Computed values

r2SCAN gives a (101) slab of CaSc4Rh5 (space group P4/mmm, no. 123) (ScRh-terminated, with ScRh and CaRh beneath) an outward relaxation of surface Rh atoms relative to the slab center of -0.17 angstrom and an outward relaxation of surface Sc atoms relative to the slab center of -0.19 angstrom. r2SCAN gives a (010) slab of rammelsbergite (NiAs2) (space group Pnnm, no. 58) (As-terminated, with Ni beneath) an outward relaxation of surface As atoms relative to the slab center of 0.00 angstrom. r2SCAN predicts that a (100) slab of SnB4S7 (space group Pmn21, no. 31) (terminated by half a plane of SnS, with BS2 beneath) has an outward relaxation of surface Sn atoms relative to the slab center of -0.02 angstrom and an outward relaxation of surface S atoms relative to the slab center of 0.11 angstrom. r2SCAN gives a (102) slab of MnCoGa2 (space group P4/mmm, no. 123) (Ga-terminated, with MnCo beneath) an outward relaxation of surface Ga atoms relative to the slab center of 0.12 angstrom. r2SCAN predicts that a (10-10) slab of K6MgO4 (space group P63mc, no. 186) (K-terminated, with 2 K beneath) (remark: The ionisation energy lies outside the usual range, so it may be wrong) has an outward relaxation of surface K atoms relative to the slab center of 0.16 angstrom. r2SCAN gives the (102) surface of LaPtGa2Al4 (space group P4/mmm) (ending in Al over Ga) an outward relaxation of surface Al atoms relative to the slab center of -0.34 angstrom. r2SCAN predicts that a (110) slab of Hf2AlSi2 (space group Immm, no. 71) (terminated by half a plane of Al, with Si beneath) has an outward relaxation of surface Al atoms relative to the slab center of -0.12 angstrom. r2SCAN+rVV10 predicts that the (100) surface of La6Bi2Sb3Se (space group C2/m) (ending in La2BiSb over La2SbSe) has an outward relaxation of surface Bi atoms relative to the slab center of 0.10 angstrom and an outward relaxation of surface Sb atoms relative to the slab center of 0.01 angstrom. r2SCAN predicts that a (100) slab of Ru2Si (space group C2/m, no. 12) (Ru-terminated, with Si beneath) has an outward relaxation of surface Ru atoms relative to the slab center of -0.15 angstrom. r2SCAN predicts that a (301) slab of MgIn8 (space group I4/mmm, no. 139) (MgIn8-terminated, with MgIn8 beneath) has an outward relaxation of surface In atoms relative to the slab center of -0.10 angstrom and an outward relaxation of surface Mg atoms relative to the slab center of -0.28 angstrom. r2SCAN+rVV10 predicts that a (021) slab of CaBi2 (space group Cmcm, no. 63) (Bi-terminated, with Bi and Ca beneath) has an outward relaxation of surface Bi atoms relative to the slab center of -0.06 angstrom. r2SCAN gives a (101) slab of TmRhGe (space group Pnma, no. 62) (Tm2Ge-terminated, with Rh beneath) an outward relaxation of surface Tm atoms relative to the slab center of -0.09 angstrom and an outward relaxation of surface Ge atoms relative to the slab center of -0.01 angstrom.